Calculated properties

compound & system & functional & vertical ionization energy from occupied level 1 (counted from the HOMO, degenerate levels as one) [eV] \\
\hline
gaseous SnH2F2 & name: difluorodihydridotin & G0W0@ωB97X-D3(BJ)//ωB97X-D3(BJ) & 13.0 \\